Within r2SCAN+D3(BJ), monoclinic ordered Al0.5In0.5Br3 (space group #5) is found to have a mixing energy relative to InBr3 and AlBr3 in the C2/m structure of 7.210 meV/atom.